(11-20) Ag2PdSn surface [P3m1], 9.2 Å film by r2SCAN (remark: doubtful: it includes the strain energy of another functional's geometry) -> surface energy per unit area 0.65 J m⁻²
(001) Y2CdZrO6 surface [P21/c], 8.6 Å film by MACE-MPA-0 (machine-learned potential) -> surface energy per unit area 1.15 J m⁻²
(11-20) Cd2MgSeTe2 surface [P3m1], 6.8 Å film by PBEsol (remark: doubtful: it includes the strain energy of another functional's geometry) -> surface energy per unit area 0.39 J m⁻²
Rb4HCl3 [P4/mmm], (110) surface, 9.7 Å film by PET-MAD-S 1.6 (machine-learned potential) -> surface energy per unit area 0.13 J m⁻²